HSE06@PBE predicts that Hg2ZnS3 in C2 has a calculated band gap of 2.50 eV.
DFT (PBEsol) gives MnRuPtCo in P4mm, No. 99 (lattice parameters set to MnFePtCo values) a calculated band gap of 0.00 eV.
PBE0@PBE gives YAgTe<sub>2</sub> in P-42<sub>1</sub>m, No. 113 (uniaxial [110] strain of +1%) a calculated band gap of 2.32 eV.
DFT (PBE) gives Cs<sub>2</sub>AgYBr<sub>6</sub> in P4/mmm, No. 123 a calculated band gap of 0.20 eV.